{"compound": "TaNbP₂", "space_group": "Pmm2", "system": "Pmm2 order with 12% unlike pairs", "method": "RPBE", "remark": "doubtful: it includes the strain energy of another functional's geometry", "energy relative to the Pmm2 order with 25% unlike pairs [meV/atom]": 0.416}